{"compound": "amorphous HfO2 with 6.7 OH per nm²", "system": "inhibitor layer of (3-aminopropyl)triethoxysilane (bound by APTES + H* → SiC7H18NO2* + C2H6O), 1.19 nm² cell", "method": "rev-vdW-DF2//r²SCAN+rVV10", "remark": "r2SCAN+rVV10 missed its lab check on layers' densities and losses; one patch of a glass that a learned potential made", "ΔE per molecule added, θ = 0 → 0.8 nm⁻² [eV]": -1.63}
{"compound": "(110)-oriented W with a (2×1) superstructure of O in threefold hollows (one O per two surface W atoms)", "system": "inhibitor layer of aniline (bound by aniline → C6H6N* + ½ H2), 1.70 nm² surface unit cell", "method": "r²SCAN+rVV10", "remark": "this method missed its lab check on layers' densities and losses", "ΔE per molecule added, θ = 0 → 0.6 nm⁻² [eV]": -1.37}
{"compound": "clean Cu(111) surface", "system": "inhibitor layer of isopropanol (bound by iPrOH → C3H7O* + ½ H2), 1.48 nm² surface unit cell", "method": "optB88-vdW//r²SCAN+rVV10", "remark": "r2SCAN+rVV10 missed its lab check on layers' densities and losses", "ΔE per molecule added, θ = 0 → 0.7 nm⁻² [eV]": -0.53}
{"compound": "TiN(100) (clean surface)", "system": "inhibitor layer of octylphosphonic acid (bound by OctPO3H2 → PC8H18O3* + ½ H2), 1.78 nm² surface unit cell", "method": "rev-vdW-DF2//r²SCAN+rVV10", "remark": "r2SCAN+rVV10 missed its lab check on layers' densities and losses; its electronic state is in doubt", "ΔE per molecule added, θ = 0 → 0.6 nm⁻² [eV]": -3.21}